DFT results

Calculations on TeAsBr [P2₁/m] with HSE06+D3 yield a density of 5.259 g/cm³, a mean distance to the nearest neighbour of 2.755 Å, a lattice constant a of 6.658 Å, a lattice constant b of 3.927 Å, a lattice constant c of 6.827 Å and a β of the conventional cell of 92.19 °.

Calculations on Fr₃Na₂AgSbP [R3m] with r2SCAN yield a density of 5.513 g/cm³, a mean distance to the nearest neighbour of 3.093 Å, a lattice constant a of 6.068 Å, a lattice constant c of 27.64 Å and a mean distance from the Na site to its first shell of neighbours of 3.917 Å.

With r2SCAN, we obtain for SrAg2Sn3 [P6/mmm] a density of 6.930 g/cm³, a mean distance to the nearest neighbour of 3.048 Å, a lattice constant a of 6.304 Å, a lattice constant c of 4.591 Å and a mean distance from the Sn site to its 8 nearest neighbours of 3.041 Å.

With r2SCAN+D3(BJ), we obtain for H2TeAsF5 [P21] (remark: doubtful: the cells may differ in a second way, such as a distortion that only some of them made, so their differences needn't come from the stated change) a density of 3.538 g/cm³, a mean distance to the nearest neighbour of 1.785 Å, a lattice constant a of 5.422 Å, a lattice constant b of 6.904 Å, a lattice constant c of 7.570 Å and a β of the conventional cell of 97.16 °.

With r2SCAN, we obtain for Hf₄MoN₄ [I4/m] a density of 12.96 g/cm³, a mean distance to the nearest neighbour of 2.203 Å, a lattice constant a of 7.005 Å, a lattice constant c of 4.521 Å and a mean distance from the Mo site to its 4 nearest neighbours of 2.255 Å.

With PBEsol, we obtain for Pu₄SeS₃ [Pm-3m] (+1.6% (001) biaxial strain) a density of 10.68 g/cm³, a mean distance to the nearest neighbour of 2.787 Å, a shortest distance from Pu to its first shell of neighbours of 2.787 Å, a longest distance from Pu to its first shell of neighbours of 2.834 Å and a strain normal to the (001) plane of -0.083 %.

Calculations on Y₂Ni₃InGe₄ [P-4m2] with r2SCAN yield a density of 7.362 g/cm³, a mean distance to the nearest neighbour of 2.535 Å, a lattice constant a of 4.074 Å, a lattice constant c of 10.32 Å and a mean distance from the In site to its 8 nearest neighbours of 2.754 Å.

Calculations on Ag₃NbSe₂Te₂ [Fmm2] with HSE06 yield a density of 6.308 g/cm³, a mean distance to the nearest neighbour of 2.586 Å, a lattice constant a of 10.29 Å, a lattice constant b of 12.79 Å, a lattice constant c of 6.639 Å and a mean distance from the Ag site to its 6 nearest neighbours of 3.063 Å.

With r2SCAN, we obtain for CaMgPb₂P₄ [I-42m] a density of 4.374 g/cm³ and a mean distance to the nearest neighbour of 2.604 Å.

With r2SCAN, we obtain for VRuNiSi₃ [R3m] a density of 5.746 g/cm³, a mean distance to the nearest neighbour of 2.368 Å, a lattice constant a of 3.860 Å, a lattice constant c of 19.82 Å and a mean distance from the V site to its 10 nearest neighbours of 2.597 Å.

Experimentally, La2Si2O7 (monoclinic, P21/c) has a density of 4.85 g/cm³. With r2SCAN, we obtain for La2Si2O7 [P21] a density of 5.848 g/cm³, a mean distance to the nearest neighbour of 1.841 Å, a lattice constant a of 7.243 Å, a lattice constant b of 5.657 Å, a lattice constant c of 12.49 Å and a β of the conventional cell of 98.33 °.

With r2SCAN, we obtain for HfCuPb [Pnma] a density of 12.85 g/cm³, a mean distance to the nearest neighbour of 2.685 Å, a lattice constant a of 6.868 Å, a lattice constant b of 4.000 Å, a lattice constant c of 8.453 Å and a mean distance from the Pb site to its 9 nearest neighbours of 2.898 Å.

Calculations on Rh2AgGe [Fm-3m] with r2SCAN yield a density of 11.06 g/cm³, a mean distance to the nearest neighbour of 2.661 Å, a lattice constant a of 6.145 Å and a mean distance from the Ag site to its 8 nearest neighbours of 2.661 Å.

With r2SCAN, we obtain for La₂Y₄Au₄ZnAgIn₆ [Imm2] a density of 8.900 g/cm³, a mean distance to the nearest neighbour of 2.935 Å, a lattice constant a of 8.300 Å, a lattice constant b of 13.31 Å, a lattice constant c of 7.711 Å and a mean distance from the La site to its 11 nearest neighbours of 3.299 Å.

Calculations on Ag₄In₂SnSb [Pm] with r2SCAN yield a density of 8.408 g/cm³, a mean distance to the nearest neighbour of 2.839 Å, a lattice constant a of 5.729 Å, a lattice constant b of 4.514 Å, a lattice constant c of 6.894 Å and a β of the conventional cell of 92.83 °.

Calculations on ScInO₃ [R-3] with PBEsol yield a density of 5.282 g/cm³, a mean distance to the nearest neighbour of 2.069 Å, a lattice constant a of 5.457 Å, a lattice constant c of 15.20 Å and a mean distance from the In site to its 6 nearest neighbours of 2.184 Å.

Calculations on NdZnAl [P-62m] with PBEsol yield a density of 6.326 g/cm³, a mean distance to the nearest neighbour of 2.827 Å, a lattice constant a of 7.054 Å, a lattice constant c of 4.324 Å and a mean distance from the Zn site to its first shell of neighbours of 2.880 Å.

With PBEsol, we obtain for Pd5Bi [Cmme] a density of 12.83 g/cm³, a mean distance to the nearest neighbour of 2.781 Å, a lattice constant a of 5.682 Å, a lattice constant b of 7.827 Å, a lattice constant c of 8.626 Å and a mean distance from the Bi site to its 8 nearest neighbours of 2.825 Å.

Calculations on AgCuCl₆ [R-3] with r2SCAN yield a density of 3.566 g/cm³, a mean distance to the nearest neighbour of 2.346 Å, a lattice constant a of 6.165 Å, a lattice constant c of 16.30 Å and a mean distance from the Cl site to its 2 nearest neighbours of 2.399 Å.

With rev-vdW-DF2, we obtain for Re2VS4Se2 [P3m1] a density of 6.803 g/cm³, a mean distance to the nearest neighbour of 2.427 Å, a lattice constant a of 3.277 Å, a lattice constant c of 18.62 Å and a mean distance from the Re site to its 6 nearest neighbours of 2.401 Å.

With r2SCAN, we obtain for RhAl₂ [Fm-3m] a density of 5.264 g/cm³, a mean distance to the nearest neighbour of 2.523 Å, a lattice constant a of 5.828 Å and a mean distance from the Al site to its 4 nearest neighbours of 2.523 Å.

With PBEsol, we obtain for CoNiAl [P3m1] a density of 6.801 g/cm³, a mean distance to the nearest neighbour of 2.431 Å, a lattice constant a of 2.602 Å, a lattice constant c of 12.04 Å and a mean distance from the Ni site to its 12 nearest neighbours of 2.530 Å.

Calculations on MgSnSe2 [P-6m2] with PBEsol yield a density of 4.340 g/cm³, a mean distance to the nearest neighbour of 2.776 Å, a lattice constant a of 4.808 Å, a lattice constant c of 5.752 Å and a mean distance from the Sn site to its 5 nearest neighbours of 2.816 Å.

Calculations on Au₇Ag₂In₂ [C2/m] (ε_[001] = +1%, uniaxial) with r2SCAN yield a density of 14.25 g/cm³ and a mean distance to the nearest neighbour of 2.774 Å.